Computed values

When NaTlOsF6 (P312) is calculated with r²SCAN shifted to the HSE06 gap, the long-wavelength refractive index is 1.57, the ε_inf is 2.47, the real part of the complex refractive index at 589 nm is 1.62, the double refraction at long wavelengths is 0.005, the birefringence at a wavelength of 589 nm is 0.021 and the photon energy at which the direct absorption coefficient reaches 1 μm⁻¹ is 2.29 eV.
When orthorhombic KNpO6Ta (Imma) is calculated with r²SCAN shifted to the HSE06 gap, the long-wavelength refractive index is 2.01, the ε_inf is 4.06, the real part of the complex refractive index at 589 nm is 2.09, the double refraction at long wavelengths is 0.021, the birefringence at a wavelength of 589 nm is 0.025 and the V-number is 19.